First-principles data

## AlCpCl2 adsorbed on Al/Ir-terminated IrAl(110)
detailed balance with unit sticking on RPBE//rev-vdW-DF2 results
remark: the same calculation in rev-vdW-DF2 missed its lab check on binding energies
common logarithm of the desorption rate coefficient k$_{des}$ in s⁻¹ at 200 °C: 5.6
common logarithm of the desorption rate coefficient k$_{des}$ in s⁻¹ at 300 °C: 8.0
common logarithm of the desorption rate coefficient k$_{des}$ in s⁻¹ at 400 °C: 9.7

## the gas-phase dissociative electron attachment e⁻ + Al(CF3)Cl2 → AlCl2⁻ + CF3
B2GP-PLYP-D3(BJ)//ωB97X-D3(BJ) results
remark: not checked against measurements
thermodynamic energy threshold E$_{thr}$ at 0 K: 0.94 eV

## atomic C adlayer on Al/Rh-terminated RhAl(110), 1.01 nm² surface supercell
RPBE//rev-vdW-DF2 results
remark: not checked against measurements
mean energy of formation per adsorbate from CH$_{4}$(g) and H$_{2}$(g) at 1.0 per nm²: 3.30 eV
mean energy of formation per adsorbate from CH$_{4}$(g) and H$_{2}$(g) at 4.0 per nm²: 3.34 eV
mean energy of formation per adsorbate from CH$_{4}$(g) and H$_{2}$(g) at 5.9 per nm²: 3.56 eV

## 4H-SiC, Au$_\text{C}$, 4H structure, h site of the C sublattice, defect charge +3, scattering by free carriers omitted, mean over directions
HSE06 (partly with r²SCAN force constants) + T-matrix and Boltzmann transport results
remark: the same calculation in r2SCAN missed its lab check on dopants that give free carriers; the defect's scattering is probably a little low; from a small supercell, whose images affect the defect strongly
lattice thermal conductivity at 300 K for a defect concentration of 1 × 10¹⁷ cm⁻³: 459 W m⁻¹ K⁻¹
phonon thermal conductivity at 300 K and a defect density of 1 × 10¹⁸ cm⁻³: 430 W m⁻¹ K⁻¹
phononic thermal conductivity at 300 K with 1 × 10¹⁹ defects per cubic centimetre: 335 W m⁻¹ K⁻¹
lattice heat conductivity for 1 × 10²⁰ defects per cubic centimetre at 300 K: 133 W m⁻¹ K⁻¹

## the gas-phase ion-pair formation e⁻ + BMe2Et → BMe2⁺ + C2H5⁻ + e⁻
PBE0-D3(BJ)//ωB97X-D3(BJ) results
remark: not checked against measurements
thermodynamic energy threshold E$_{thr}$ at 0 K: 10.56 eV

## the reaction SiHCl* → SiCl* + H* on Mo(110)
rev-vdW-DF2 results
Si-H separation at the saddle point for the dissociating bond: 2.08 angstrom
imaginary frequency of the transition state (magnitude, rigid slab): 430 cm^-1
net Bader charge of the adsorbate at the transition state: -0.51 e
ΔZPE‡ (forward): -0.05 eV

## orthorhombic TiSi$_{2}$ in Fddd, #70, vacancy-mediated Ag diffusion, substituting for Si, as a complex with a vacant Si site, axes ordered a < b < c
r2SCAN meta-GGA results
remark: not checked against measurements; activation energies built on it missed their lab check
in-plane migration barrier, (001) plane: 1.03 eV
upper bound on the migration barrier for three-dimensional diffusion: 1.25 eV
peak energy of the highest impurity–vacancy exchange step, measured from the most strongly bound impurity–vacancy pair: 0.81 eV

## AlI$_{4}$ adsorbed on the Al-terminated Al$_{3}$Ti(110) surface
optB88-vdW//rev-vdW-DF2 results
remark: the same calculation in rev-vdW-DF2 missed its lab check; a pose with a barely broken bond is lower; some starts fell apart, so it may be short-lived
formation energy relative to Al(s), HI(g) and H$_{2}$(g): -6.06 eV

## amorphous HfO$_{2}$ with a surface OH density of 6.7 nm⁻², Cl atom (bonded to Hf, and to Hf of the surface) of intact adsorbed HfCl4, adsorbed at a surface density of 0.84 × 10¹⁴ per cm²
PBEsol ΔSCF on r²SCAN+rVV10 geometries results
remark: its lab check passed, but had no case like this; one small patch, and a learned potential made the glass
Cl 2p3/2 core-level binding energy (CLBE, from the surface's pre-adsorption vacuum level, aligned to one measured peak): 203.18 eV

## BuOH adsorbed on Ru(0001), with a quarter layer of O in hcp hollows (2×2), molecular adsorption, coverage 0.99 nm⁻²
r²SCAN+rVV10 results
net atoms-in-molecules (Bader) charge on the adsorbate: 0.06 e
adsorption-induced work function change: -0.88 eV

## bare (010) face of alpha-phase MoO$_{3}$, ligand transfer O* + NbF5 → O-NbF4* + F*, which hands F to a top Mo atom (originally bonded to 6 O), surface unit cell of 1.29 nm²
HSE06-D3(BJ)//r²SCAN+rVV10 results
remark: not checked against measurements; the slab may be too thin
reactant adsorption energy before reaction (negative means binding): -0.61 eV
energy of the product relative to the separated reactants: 0.24 eV
reaction energy from the separated reactants to the product, at the best site found: -0.11 eV

## SiF$_{4}$/Ir(211) adsorption system
rev-vdW-DF2 results
remark: this method missed its lab check on binding energies
G$_{ads}$ (harmonic), 10 Pa, 200 °C: 0.83 eV
G$_{ads}$ (harmonic), 10 Pa, 300 °C: 1.04 eV
G$_{ads}$ (harmonic), 10 Pa, 400 °C: 1.24 eV